DFT results

transition-state theory on HSE06-D3(BJ)//r2SCAN+rVV10 with a ωB97M-V cluster correction gives the reaction Ge2H6(g) → GeH3* + GeH3* (dissociative adsorption) at two bonded surface atoms (bare Si and bare Si) on otherwise H-covered Si(110) (1.25 nm² cell) (remark: r2SCAN+rVV10 missed its lab check on barriers) a log10 of the number of barrier crossings per second per free site from the gas at 1 Torr, 400 °C of 1.2, a log10 of the number of barrier crossings per second per free site from the gas at 1 Torr, 600 °C of 1.4, a log10 of the number of barrier crossings per second per free site from the gas at 1 Torr, 800 °C of 1.5, a log10 of the number of barrier crossings per second per free site from the gas at 1 Torr, 1000 °C of 1.6, a log10[k(400 °C)/s⁻¹], starting from the adsorbed state of 8.4 and a log10[k(600 °C)/s⁻¹], starting from the adsorbed state of 9.4.
transition-state theory on HSE06-D3(BJ)//r2SCAN+rVV10 predicts that the etch step (*O)2SiF2 + H2S(g) → (*O)SiF2(SH) + *OH (H2S breaking the Si-O back bond; once the site has reacted with 1 HF) on amorphous SiO2 with a surface OH density of 4.1 nm⁻² (attack on the 1.61 Å bond of the Si with pre-reaction bonds to F (1.57, 1.58 Å) and O (1.60, 1.61 Å), in a cell of 1.45 nm²) (remark: r2SCAN+rVV10 missed its lab check on barriers; one patch of a glass that a learned potential made; one site of one small amorphous model; the surface is metastable, as it has a lower form) has a decadic logarithm of the barrier-crossing frequency per vacant site in s⁻¹ from the gas at 1 Torr and 25 °C of -20.4, a decadic logarithm of the barrier-crossing frequency per vacant site in s⁻¹ from the gas at 1 Torr and 250 °C of -10.8, a decadic logarithm of the barrier-crossing frequency per vacant site in s⁻¹ from the gas at 1 Torr and 600 °C of -5.6, a log base 10 of the per-second reaction rate constant of the adsorbed species at 25 °C of -17.0, a log base 10 of the per-second reaction rate constant of the adsorbed species at 250 °C of -4.9 and a log base 10 of the per-second reaction rate constant of the adsorbed species at 600 °C of 1.6.
transition-state theory on rev-vdW-DF2//r2SCAN+rVV10 gives the reaction Si2H6(g) → Si2H5* + H* (dissociative adsorption) at two bonded surface atoms (bare Ge and bare Ge) on H-terminated Si(110) except at the reaction site (in-plane supercell area 1.25 nm²) (remark: r2SCAN+rVV10 missed its lab check on barriers) a log10 of the number of barrier crossings per second per free site from the gas at 1 Torr, 400 °C of -1.2, a log10 of the number of barrier crossings per second per free site from the gas at 1 Torr, 600 °C of -0.4, a log10 of the number of barrier crossings per second per free site from the gas at 1 Torr, 800 °C of 0.1, a log10 of the number of barrier crossings per second per free site from the gas at 1 Torr, 1000 °C of 0.4, a log10[k(400 °C)/s⁻¹], starting from the adsorbed state of 6.7 and a log10[k(600 °C)/s⁻¹], starting from the adsorbed state of 7.9.
transition-state theory on ωB97M-V//r2SCAN+rVV10 gives the etch step *Al + *OH + HCl(g) → *Al-Cl + H2O(g) (HCl turning OH into H2O; once the site has reacted with 1 HCl) on clean α-Al2O3(0001) (1.37 nm² slab cell) (remark: not checked against measurements; a barrierless path may exist; the barrier may be largely the molecule's release from another site; the products lie above the transition state) a common logarithm of the reaction frequency per free site in s⁻¹ at 250 °C, gas supplied at 1 Torr of 3.7, a common logarithm of the reaction frequency per free site in s⁻¹ at 600 °C, gas supplied at 1 Torr of 3.1, a log10 of the kinetic constant in s⁻¹ for the adsorbed molecule passing over the barrier at 25 °C of 1.9, a log10 of the kinetic constant in s⁻¹ for the adsorbed molecule passing over the barrier at 250 °C of 6.4 and a log10 of the kinetic constant in s⁻¹ for the adsorbed molecule passing over the barrier at 600 °C of 8.8.
transition-state theory on HSE06-D3(BJ)//r2SCAN+rVV10 with a CCSD(T) cluster correction predicts that the etch step (*Ge)3GeCl + HF(g) → (*Ge)3GeF + HCl(g) (HF replacing Cl) on Cl-Ge(111) surface with each top Ge atom singly terminated (A_cell = 1.25 nm²) (remark: r2SCAN+rVV10 missed its lab check on barriers) has a decadic logarithm of the barrier-crossing frequency per vacant site in s⁻¹ from the gas at 1 Torr and 25 °C of -19.9, a decadic logarithm of the barrier-crossing frequency per vacant site in s⁻¹ from the gas at 1 Torr and 250 °C of -10.2, a decadic logarithm of the barrier-crossing frequency per vacant site in s⁻¹ from the gas at 1 Torr and 600 °C of -5.0 and a log base 10 of the per-second reaction rate constant of the adsorbed species at 25 °C of -12.8.
transition-state theory on HSE06-D3(BJ)//r2SCAN+rVV10 gives the reaction SiH2Cl2(g) → SiH2Cl* + Cl* (dissociative adsorption) at the two atoms of one dimer (bare Si and bare Si) on H-covered silicon (001) surface with 2×1 periodicity, apart from the reaction site, containing one Ga atom in the nearest like top-layer site not bonded to the reaction site (Ga not H-terminated, 2.36 nm² slab cell) (remark: r2SCAN+rVV10 missed its lab check on barriers) a log10 of the number of barrier crossings per second per free site from the gas at 1 Torr, 600 °C of 4.0, a log10 of the number of barrier crossings per second per free site from the gas at 1 Torr, 800 °C of 3.5, a log10 of the number of barrier crossings per second per free site from the gas at 1 Torr, 1000 °C of 3.3, a log10[k(400 °C)/s⁻¹], starting from the adsorbed state of 11.1, a log10[k(600 °C)/s⁻¹], starting from the adsorbed state of 11.3 and a log10[k(800 °C)/s⁻¹], starting from the adsorbed state of 11.4.
transition-state theory on HSE06-D3(BJ)//r2SCAN+rVV10 predicts that the etch step (*N)2(*NH)HfF + H2O(g) → (*N)2HfF(OH)···*NH2 (H2O adding across the Hf-N back bond (to *NH); Hf in place of the reacting Si atom; the site also has a dative bond to *NH) on NH2/NH-terminated β-Si3N4(0001) (6.0 NH2/nm², 6.0 NH/nm²) (A_cell = 1.50 nm²) (remark: r2SCAN+rVV10 missed its lab check on barriers) has a decadic logarithm of the barrier-crossing frequency per vacant site in s⁻¹ from the gas at 1 Torr and 25 °C of 4.2, a decadic logarithm of the barrier-crossing frequency per vacant site in s⁻¹ from the gas at 1 Torr and 250 °C of 3.0, a decadic logarithm of the barrier-crossing frequency per vacant site in s⁻¹ from the gas at 1 Torr and 600 °C of 2.5, a log base 10 of the per-second reaction rate constant of the adsorbed species at 25 °C of 5.9, a log base 10 of the per-second reaction rate constant of the adsorbed species at 250 °C of 9.0 and a log base 10 of the per-second reaction rate constant of the adsorbed species at 600 °C of 10.7.
transition-state theory on ωB97M-V//r2SCAN+rVV10 predicts that the etch step *Hf + *OH + HBr(g) → *Hf-Br + H2O(g) (HBr turning OH into H2O; once the site has reacted with 1 HBr) on amorphous HfO2 at zero adsorbate coverage (1.19 nm² slab cell) (remark: not checked against measurements; one patch of a glass that a learned potential made; the barrier may be largely the molecule's release from another site; the products lie above the transition state) has a common logarithm of the reaction frequency per free site in s⁻¹ at 250 °C, gas supplied at 1 Torr of -6.5, a common logarithm of the reaction frequency per free site in s⁻¹ at 600 °C, gas supplied at 1 Torr of -2.7, a log10 of the kinetic constant in s⁻¹ for the adsorbed molecule passing over the barrier at 25 °C of -14.0, a log10 of the kinetic constant in s⁻¹ for the adsorbed molecule passing over the barrier at 250 °C of -2.6 and a log10 of the kinetic constant in s⁻¹ for the adsorbed molecule passing over the barrier at 600 °C of 3.5.
transition-state theory on HSE06-D3(BJ)//r2SCAN+rVV10 with a ωB97M-V cluster correction gives the etch step (*C)3SiH + HCl(g) → (*C)3SiCl + H2(g) (HCl replacing H) on 4H-SiC(0001), with one H on each top Si atom (0.98 nm² cell) (remark: r2SCAN+rVV10 missed its lab check on barriers; on the hexagonally stacked one of this polytype's two terraces) a decadic logarithm of the barrier-crossing frequency per vacant site in s⁻¹ from the gas at 1 Torr and 25 °C of -26.2, a decadic logarithm of the barrier-crossing frequency per vacant site in s⁻¹ from the gas at 1 Torr and 250 °C of -13.7, a decadic logarithm of the barrier-crossing frequency per vacant site in s⁻¹ from the gas at 1 Torr and 600 °C of -7.0 and a log base 10 of the per-second reaction rate constant of the adsorbed species at 25 °C of -19.5.
transition-state theory on HSE06-D3(BJ)//r2SCAN+rVV10 predicts that the reaction SiH4(g) → SiH3* + H* (dissociative adsorption) at the two atoms of one dimer (bare Si and bare Si) on adsorbate-free Si(001)-(2×1) with one P atom immediately below the reaction site (in-plane supercell area 2.36 nm²) (remark: r2SCAN+rVV10 missed its lab check on barriers; its electronic state is in doubt) has a log10 of the number of barrier crossings per second per free site from the gas at 1 Torr, 400 °C of 4.2, a log10 of the number of barrier crossings per second per free site from the gas at 1 Torr, 600 °C of 3.9, a log10 of the number of barrier crossings per second per free site from the gas at 1 Torr, 800 °C of 3.8, a log10 of the number of barrier crossings per second per free site from the gas at 1 Torr, 1000 °C of 3.7, a log10[k(400 °C)/s⁻¹], starting from the adsorbed state of 10.3 and a log10[k(600 °C)/s⁻¹], starting from the adsorbed state of 10.6.